Calculations on Sb at an Mo site in a-MoN (mean over sites) with RPBE on r²SCAN geometries (remark: not checked against measurements; a learned potential made the glass; some hops differ from the host atom's; only 1 site gave a value; sites were chosen for an easy hop of the host's atom) yield a binding energy to a neighbouring Mo vacancy (positive if they attract) of 1.36 eV and an activation energy of the vacancy hop relative to Mo's own (barrier difference less binding) of -2.19 eV.
With DFT-HSE06, we obtain for substitutional Ba on the Hf site neighboring the Cu interstitial in monoclinic HfO2 (P21/c) (in its lowest form at each charge) (remark: it may have changed its form; not checked against measurements) a transition level above the valence band top at -2% biaxial strain in the (001) plane (-1/-3) of 5.405 eV.